DFT results

At the r²SCAN ΔSCF level, a Zn atom (neighbours O at 1.86, 1.87 and 1.89 Å; nearest metal Ga at 2.75 Å; 2.62 Å from the defect) at an O vacancy (charge +2; the missing O was bonded to 1 In and 2 Zn; nearest metals Zn at 2.6 Å, Zn at 2.7 Å, In at 3.1 Å, Zn at 3.5 Å and Ga at 3.6 Å) in amorphous InGaZnO4 generated with a cooling rate of 270 K/ps (remark: not checked against measurements; a learned potential made the glass; includes a lasting rearrangement of the glass; without the cell's charged background, about 0.2 eV higher per unit of positive charge) shows a Zn 2p chemical shift in binding energy, referenced to the average of all Zn sites in the defect-free film of 0.62 eV.